wurtzite aluminum nitride, Li_Al–Sc_Al, charge +1, spin 3/2, about Cs symmetry, nucleus: N with 3 Al at 1.89 to 1.92 Å and 1 Li at 2.07 Å, 3.53 Å from the atom with the most spin, mean of 2 alike by DFT-HSE06 => isotropic ¹⁴N hyperfine coupling a 6.35 MHz, axial ¹⁴N hyperfine coupling b (A∥ = a + 2b) 11.2 MHz, quadrupole coupling eQVzz/h of ¹⁴N 5.34 MHz, field-gradient asymmetry η 0.01, net spin on the atom (in its Voronoi cell) 0.717 electrons, net s spin on the atom (in its PAW sphere) 0.016 electrons